formula  space group  system  functional  result
Zr2CeCaO7  Imma, orthorhombic  +3% biaxial strain in the (100) plane  PBE  a 7.318 Å; lattice constant b 7.828 Å; unit-cell parameter c 10.96 Å; density 5.023 g cm⁻³; mean nearest-neighbour distance 2.163 Å; minimum first-shell distance around Ce 2.279 Å
Rb2BrCl  P4/mmm, tetragonal  -  PBE  ΔH_f -1.9 eV/atom